Computed values

1. Ru(0001) (clean surface), reaction C2H5O* → C2H5* + O* at a full inhibitor layer of ethanol (bound by EtOH → C2H5O* + ½ H2; 5.7 per nm²), 1.57 nm² cell: RPBE//r2SCAN+rVV10 (remark: r2SCAN+rVV10 missed its lab check on layers' densities and losses; the reference surface relaxed to a lower form) ΔE‡ 1.64 eV
2. decomposition of surface-bound H₂O to OH* and H* on Ru/Si-terminated CsCl-type RuSi (110): optB88-vdW//rev-vdW-DF2 (remark: not checked against measurements) energy of reaction with all species adsorbed separately -0.34 eV
3. gas-phase reaction HCl + Si(OH)(OSiH3)3 → H2O + SiCl(OSiH3)3, second reactant: a molecular model of a lone silanol; surface modeled: silica: ωB97M-V//ωB97X-D3(BJ) (remark: not checked against measurements) ΔH of reaction at 298 K 13.7 kJ/mol, ΔG_rxn (100 °C, 1 bar) 11.2 kJ/mol, ΔG_rxn (200 °C, 1 bar) 10.9 kJ/mol, ΔG_rxn (300 °C, 1 bar) 10.8 kJ/mol, ΔG_rxn (400 °C, 1 bar) 10.7 kJ/mol
4. amorphous HfO₂ slab terminated by 6.7 F per nm², reaction MoF6 → MoF5* + F* (with one of the surface's O pulled off it and onto the Mo in the product's settled form), 1.19 nm² cell, gas at 10 Pa: transition-state theory on rev-vdW-DF2//r2SCAN+rVV10 (remark: this method missed its lab check on sticking probabilities; one patch of a glass that a learned potential made; the slab has a lower form) log10(k_rev/s⁻¹) at 250 °C 3.6